DFT results

HSE06 on r2SCAN geometries predicts that an O atom (bonded to 1 In and 3 Zn at 1.95 to 2.12 Å) in amorphous oxide with a metal composition of In:Ga:Zn = 2:1:2 (sample 4, generated by quenching, no defect introduced) (remark: such values missed their lab check; a learned potential made the glass) has a quadrupole coupling C_Q of ¹⁷O of 4.69 MHz. r²SCAN gives an O atom (bonded to 1 In, 1 Ga and 2 Zn at 1.97 to 2.12 Å) in amorphous InGaZnO4 (defect-free, quenched sample 7) (remark: such values missed their lab check; a learned potential made the glass) a quadrupole coupling C_Q of ¹⁷O of 3.11 MHz and a field-gradient asymmetry η of 0.06. LAK on r2SCAN geometries gives an O atom (bonded to 2 In and 1 Ga; to 2 In and 2 Ga without the defect; 3.73 Å from the defect) at interstitial H (charge -1; as a hydroxyl; nearest metals Ga at 2.4 Å, Zn at 2.7 Å, Ga at 2.8 Å, Zn at 2.8 Å and Zn at 3.0 Å) in amorphous oxide with a metal composition of In:Ga:Zn = 3:1:1 (remark: such values missed their lab check; a learned potential made the glass; it may ionize in a larger cell; metals trap two of the electrons, and in HSE06 such forms are almost never as stable as charge +1; includes a lasting rearrangement of the glass) a quadrupole coupling C_Q of ¹⁷O of 3.26 MHz. r²SCAN predicts that an O atom (bonded to 2 In and 1 Zn; 2.77 Å from the defect) at an O vacancy holding one H (charge -1; as H on metal; the missing O was bonded to 3 In and 1 Ga; nearest metals Ga at 2.0 Å, In at 2.3 Å, In at 2.3 Å, In at 2.8 Å and Zn at 3.5 Å) in amorphous In-Ga-Zn oxide (In:Ga:Zn = 3:2:1) (remark: such values missed their lab check; a learned potential made the glass; it may ionize in a larger cell; metals trap two of the electrons, and in HSE06 such forms are almost never as stable as charge +1; includes a lasting rearrangement of the glass) has a quadrupole coupling C_Q of ¹⁷O of 5.34 MHz and a field-gradient asymmetry η of 0.34.